{"compound": "OH-terminated amorphous Ta2O5 (4.7 OH nm⁻²)", "system": "reaction O-H* + Ru(cymene)(chd) → O-Ru(chd)(cymene·H)* (Ru(cymene)(chd) = (1,3-cyclohexadiene)(p-cymene)ruthenium), slab cell with a surface area of 1.27 nm²", "method": "r2SCAN+rVV10", "remark": "this method missed its lab check on barriers; a lower path may exist; one patch of a glass that a learned potential made; the slab has a lower form", "activation barrier from the adsorbed state [eV]": 1.59, "transition-state level, with the zero of energy at the separated reactants [eV]": 0.09}
{"compound": "amorphous Si3N4 surface with 4.3 NH2 nm⁻² and 4.3 NH nm⁻²", "system": "reaction N-H* + CCTBA → N-Co2(CO)6(C6H10·H)* (with further changes of bonds; CCTBA = dicobalt hexacarbonyl tert-butylacetylene), slab cell with a surface area of 1.16 nm²", "method": "HSE06-D3(BJ)//r2SCAN+rVV10", "remark": "r2SCAN+rVV10 missed its lab check on barriers; a higher saddle may lie on the way; a lower path may exist; a lower, reacted state exists; its edge-sharing tetrahedra may be unusually reactive; one patch of a glass that a learned potential made; the slab has a lower form", "activation barrier from the adsorbed state [eV]": 2.23}
{"compound": "OH-terminated amorphous HfO2 (6.7 OH nm⁻²)", "system": "reaction C8H11O2Si* + H2O → C8H12O3Si + H* at a full inhibitor layer of trimethoxy(phenyl)silane (bound by SiPh(OMe)3 + H* → SiC8H11O2* + CH4O; 2.5 per nm²), slab cell with a surface area of 1.19 nm²", "method": "r2SCAN+rVV10", "remark": "this method missed its lab check on layers' densities and losses; a higher saddle may lie on the way; one patch of a glass that a learned potential made", "activation barrier from the adsorbed state [eV]": 1.63, "transition-state level, with the zero of energy at the separated reactants [eV]": 0.82}
{"compound": "amorphous MoO3 with 4.1 OH per nm² (a model of molybdenum's native oxide), carrying the product of Ru(chd)(CO)3 → Ru(chd)(CO)2* + CO", "system": "reaction Ru(chd)(CO)2* + H2 → RuH(CO)2(chd·H)*, 1.46 nm² cell", "method": "r2SCAN+rVV10", "remark": "not checked against measurements; its electronic state is in doubt; one patch of a glass that a learned potential made; the precursor's own reaction is doubtful", "activation barrier from the adsorbed state [eV]": 0.52, "transition-state level, with the zero of energy at the separated reactants [eV]": 0.46}